crystal & symmetry & functional & result & measured \\
\hline
LiAsP$_2$O$_7$ & C2 & r2SCAN meta-GGA & ρ$_{calc}$ 3.39 g/cm³; decomposition energy (negative if stable) 76 meV per atom; E$_{coh}$ per atom 4.89 eV/atom & - \\
Mg2GeO4 & Fd-3m & r2SCAN meta-GGA & ρ$_{calc}$ 4.39 g/cm³; decomposition energy (negative if stable) -18 meV per atom; E$_{coh}$ per atom 5.23 eV/atom & density = 4.389 g/cm³ (spinel, single crystal, 298 K) \\
Mo4C3 & C2/m & DFT-LDA & ρ$_{calc}$ 9.25 g/cm³; decomposition energy (negative if stable) 132 meV per atom; density of states at the Fermi level 0.36 per eV per atom & - \\
zinc-blende ZnS & F-43m & r2SCAN+rVV10 & ρ$_{calc}$ 4.18 g/cm³; decomposition energy (negative if stable) -571 meV per atom; E$_{coh}$ per atom 3.34 eV/atom & density = 4.09 g/cm³ (α, cubic, 293 K), cohesive energy = 3.17 eV per atom (sphalerite) \\
Mo$_3$WGa$_3$Se$_{11}$ & P321 & r2SCAN+rVV10 & ρ$_{calc}$ 6.32 g/cm³; decomposition energy (negative if stable) 9 meV per atom; E$_{coh}$ per atom 4.32 eV/atom & - \\
WC-type vanadium nitride & - & r2SCAN meta-GGA & ρ$_{calc}$ 6.35 g/cm³; decomposition energy (negative if stable) -187 meV per atom; E$_{coh}$ per atom 6.07 eV/atom; density of states at the Fermi level 0.10 per eV per atom & VN (B1 rock-salt, Fm-3m): density = 6.04 g/cm³ (directly measured, not X-ray); VN (NaCl type, Fm-3m): cohesive energy = 6.24 eV per atom \\
Zr$_4$O$_5$N & P-42m & r2SCAN meta-GGA & ρ$_{calc}$ 6.74 g/cm³; decomposition energy (negative if stable) 115 meV per atom; E$_{coh}$ per atom 7.28 eV/atom; density of states at the Fermi level 0.23 per eV per atom & - \\
WMoS4 & Pmmn & r2SCAN+rVV10 & ρ$_{calc}$ 6.17 g/cm³; decomposition energy (negative if stable) 3 meV per atom; E$_{coh}$ per atom 5.40 eV/atom & - \\
Ni$_{13}$O$_{14}$ & R-3 & r2SCAN meta-GGA & ρ$_{calc}$ 6.63 g/cm³; decomposition energy (negative if stable) 35 meV per atom; E$_{coh}$ per atom 4.84 eV/atom; density of states at the Fermi level 0.29 per eV per atom & - \\
Pt2HfAl & P63/mmc & r2SCAN meta-GGA & ρ$_{calc}$ 14.66 g/cm³; decomposition energy (negative if stable) -67 meV per atom; E$_{coh}$ per atom 6.58 eV/atom; density of states at the Fermi level 0.42 per eV per atom & - \\
AuNaS & Ccc2 & DFT (PBEsol) & ρ$_{calc}$ 6.13 g/cm³; decomposition energy (negative if stable) -6 meV per atom & - \\
BaGe$_2$PN$_5$ & Pna2$_1$ & r2SCAN+rVV10 & ρ$_{calc}$ 5.35 g/cm³; decomposition energy (negative if stable) 33 meV per atom; E$_{coh}$ per atom 4.90 eV/atom & - \\
ordered BaGe$_2$Te$_{1.5}$Se$_{3.5}$ & F-43m & r2SCAN+rVV10 & ρ$_{calc}$ 4.98 g/cm³; decomposition energy (negative if stable) 49 meV per atom; E$_{coh}$ per atom 3.70 eV/atom & - \\
AlTi$_2$O & P6$_3$/mmc & r2SCAN meta-GGA & ρ$_{calc}$ 4.50 g/cm³; decomposition energy (negative if stable) 64 meV per atom; E$_{coh}$ per atom 5.55 eV/atom; density of states at the Fermi level 0.60 per eV per atom & - \\
KSb$_2$Se$_4$ & P-1 & r2SCAN+rVV10 & ρ$_{calc}$ 4.87 g/cm³; decomposition energy (negative if stable) -3 meV per atom; E$_{coh}$ per atom 3.05 eV/atom & - \\
ScHf2TaC4 & R-3m & r2SCAN meta-GGA & ρ$_{calc}$ 10.76 g/cm³; decomposition energy (negative if stable) 73 meV per atom; E$_{coh}$ per atom 7.78 eV/atom; density of states at the Fermi level 0.15 per eV per atom & - \\
SnF$_3$ & R-3 & r2SCAN+rVV10 & ρ$_{calc}$ 5.64 g/cm³; decomposition energy (negative if stable) 38 meV per atom; E$_{coh}$ per atom 4.10 eV/atom & - \\
PtGeS & P2$_1$3 & r2SCAN+rVV10 & ρ$_{calc}$ 9.79 g/cm³; decomposition energy (negative if stable) 18 meV per atom; E$_{coh}$ per atom 5.09 eV/atom & - \\
ordered KGa$_{0.75}$Al$_{0.25}$O$_2$ & Pca2$_1$ & r2SCAN meta-GGA & ρ$_{calc}$ 3.63 g/cm³; decomposition energy (negative if stable) 3 meV per atom; E$_{coh}$ per atom 4.60 eV/atom & - \\
Zr$_6$Hf$_2$C$_3$ & R-3m & r2SCAN meta-GGA & ρ$_{calc}$ 7.95 g/cm³; decomposition energy (negative if stable) 34 meV per atom; E$_{coh}$ per atom 6.93 eV/atom; density of states at the Fermi level 0.49 per eV per atom & - \\
Hf2O & P42/mnm & r2SCAN meta-GGA & ρ$_{calc}$ 13.38 g/cm³; decomposition energy (negative if stable) 138 meV per atom; E$_{coh}$ per atom 6.98 eV/atom; density of states at the Fermi level 0.37 per eV per atom & - \\
BaTeF$_6$ & Cm & r2SCAN+rVV10 & ρ$_{calc}$ 5.17 g/cm³; E$_{coh}$ per atom 4.29 eV/atom & - \\
HfNiNa$_2$O$_4$ & P2/c & r2SCAN+U & ρ$_{calc}$ 6.37 g/cm³; decomposition energy (negative if stable) 22 meV per atom & - \\
Ag$_7$CuMg$_8$Sb$_8$ & F-43m & r2SCAN+rVV10 & ρ$_{calc}$ 6.16 g/cm³; decomposition energy (negative if stable) 21 meV per atom; E$_{coh}$ per atom 2.89 eV/atom; density of states at the Fermi level 0.11 per eV per atom & - \\
Li3CrF6 & Pna21 & r2SCAN+U & ρ$_{calc}$ 3.14 g/cm³; decomposition energy (negative if stable) -13 meV per atom & - \\
ZnSrOSe & Cmcm & rev-vdW-DF2 & ρ$_{calc}$ 5.43 g/cm³; decomposition energy (negative if stable) 74 meV per atom & - \\
ordered CaTa$_{0.5}$Nb$_{0.5}$N$_2$ & P2/m & r2SCAN meta-GGA & ρ$_{calc}$ 7.06 g/cm³; decomposition energy (negative if stable) 36 meV per atom; E$_{coh}$ per atom 6.12 eV/atom; density of states at the Fermi level 0.35 per eV per atom & - \\
thortveitite-type lutetium pyrosilicate & - & r2SCAN meta-GGA & ρ$_{calc}$ 6.24 g/cm³; decomposition energy (negative if stable) -20 meV per atom; E$_{coh}$ per atom 6.93 eV/atom & density = 6.23 g/cm³ (thortveitite type, monoclinic) \\
Cr$_2$(SO$_4$)$_3$ (chromium(III) sulfate) & R-3 & r2SCAN+U & ρ$_{calc}$ 3.08 g/cm³; decomposition energy (negative if stable) -203 meV per atom & density = 3.012 g/cm³ (powder) \\
OsTa$_4$Si$_3$ & I4/mcm & r2SCAN meta-GGA & ρ$_{calc}$ 13.61 g/cm³; decomposition energy (negative if stable) 61 meV per atom; E$_{coh}$ per atom 7.32 eV/atom; density of states at the Fermi level 0.53 per eV per atom & - \\
AgYGe$_2$Te$_4$ & R3m & r2SCAN meta-GGA & ρ$_{calc}$ 5.88 g/cm³; E$_{coh}$ per atom 3.51 eV/atom & - \\
BiLuCl$_6$ & Amm2 & r2SCAN meta-GGA & ρ$_{calc}$ 4.90 g/cm³; decomposition energy (negative if stable) 41 meV per atom; E$_{coh}$ per atom 3.62 eV/atom & - \\